DFT results

When Mn2Pb7Si6O21 (R3c) is calculated with r2SCAN meta-GGA, the net moment is 0.00 μB/atom. We ran r²SCAN+rVV10 on InSe (Pnma) and found that its net moment is 0.00 μB/atom. We ran r²SCAN+rVV10 on SnSrN2 (R-3m) and found that its net moment is 0.00 μB/atom. When Al10Ga2NiMgSc (P4mm) is calculated with r2SCAN meta-GGA, the net moment is 0.00 μB/atom. When In4Se2S3 (P-3m1) is calculated with DFT (PBEsol), the net moment is 0.00 μB/atom. We ran r2SCAN meta-GGA on Sc3Tb2S7 (C2/m) (remark: 4f moments left out) and found that its net moment is 0.00 μB/atom. When BiAl2Sb2 (Pmn21) is calculated with r2SCAN meta-GGA, the net moment is 0.00 μB/atom. When NOF (nitrosyl fluoride) (P212121) is calculated with HSE06+D3, the net moment is 0.00 μB/atom.